Compound; Space group; System; Functional; Remark; Result; lab value
m-zirconium oxide(1 1 0) surface; -; 7.3 Å slab; PBEsol; -; surface energy σ 1.3 J/m^2; ZrO2 (monoclinic, P21/c): mean surface energy = 2.9 J/m² (surface enthalpy, hydrated surface, averaged over facets, calorimetry on nanoparticles)
Nb2Mn3Al; No. 194; -; HSE06; -; net spin moment 1.1 μ_B/atom; -
InGa3As4; No. 6; point defect Te_{As} (site 3 of 4), site fraction 1/16; r2SCAN+D3(BJ); doubtful; substitutional energy 1.0 eV; -
hexagonal YH3O3(0001) surface; -; 7.0 Å slab; HSE06; -; calculated minimum direct band gap 5.596 eV; -
Sc3AsTe3; No. 11; -; HSE06; -; electronic density of states near the Fermi level (within about 0.4 eV) 0.097 states/eV per atom; -
CrPdAgAu; No. 47; -; HSE06; -; mean atomic volume 16 Å^3/atom; -
CaMnIrGe2; I-4m2; (100) surface, 4.0 Å film; PBEsol+DMFT; -; "largest screened d-shell local moment in the paramagnetic phase 3.727 μB; largest equal-time local magnetic moment of any d shell 3.830 μB"; -
CaZnSe2; No. 65; -; MGGAC; doubtful; hole effective mass (harmonic mean over directions) 1.196 mₑ; -
barium titanium oxide (BaTiO3); No. 20; point defect Mg_{Ba} (site 1 of 2), site fraction 1/6; PBEsol; -; "calculated largest energy gap near the Fermi level 2.521 eV; calculated gap between the highest occupied and lowest unoccupied levels 2.521 eV"; BaTiO3 (perovskite): band gap = 3.2 eV (approximate, undoped)
Cd5ZnS4Te2; No. 25; -; PBEsol; -; E_form -0.5 eV per atom; -
BaIr2RhGa4; No. 166; point defect Co_{Ir}, site fraction 1/8; HSE06; -; electronic density of states near the Fermi level (within about 0.4 eV) 0.326 states/eV per atom; -
LaSnO; -; (100) slab, ~10 Å thick, indexed on the ordered crystal's axes, outermost La replaced by Lu; PBEsol; -; work function Φ 3.4 eV; -
Na2MnTiS4; P2/m; Cu substituting for Mn, 1 in 4; r2SCAN+rVV10; doubtful: it includes the strain energy of another functional's geometry; substitutional energy 2.2 eV; -
A15 molybdenum(0 0 1) surface; -; 10.6 Å slab; PBEsol; -; surface energy σ 3.2 J/m^2; Mo (Im-3m): mean surface energy = 1.96 J/m² (solid-vapor, at the melting point)
BaSrH2Br4; No. 6; -; r2SCAN; -; "mean separation ⟨d⟩ between barium and its 7 closest neighbors 3.155 Å; mean separation ⟨d⟩ between strontium and its 7 closest neighbors 3.163 Å"; -
Cu2CdSnS2Se2; Fmm2; Bi substituting for Se, 1 in 8; r2SCAN; -; substitutional energy 1.9 eV; -
As4Te3; No. 12; -; rev-vdW-DF2; -; electronic density of states near the Fermi level (within about 0.4 eV) 0.199 states/eV per atom; -
Nb3Au; No. 123; point defect Ag_{Au}, site fraction 1/8; HSE06; doubtful: it includes the strain energy of another functional's geometry; substitutional energy 1.0 eV; -
SrPdNiGa5(1 0 0) surface; No. 44; 10.0 Å slab; HSE06; -; electronic density of states near the Fermi level (within about 0.2 eV) 0.371 states/eV per atom; -
Ti6CO2; No. 162; -; MS-PBEl; -; electronic density of states near the Fermi level (within about 0.4 eV) 0.765 states/eV per atom; -
Sn2Se3; Pnma; (001) surface, 7.1 Å film; HSE06; -; ionization potential 5.9 eV; -
PdAl4Si; No. 141; -; LDA; doubtful: it includes the strain energy of another functional's geometry; E_form -0.4 eV per atom; -
CoPdNi2; No. 119; neutral point defect O_{i}, cell size N_atoms = 32; optPBE-vdW; -; "electronic density of states near the Fermi level (within about 0.4 eV) 1.310 states/eV per atom; spin polarization around the Fermi energy -63.33 %; largest local spin magnetic moment μ_spin 1.801 μB"; -
Zr3Ni2Si4(1 1 0) surface; No. 12; 10.8 Å slab; r2SCAN+rVV10; -; work function Φ 3.7 eV; -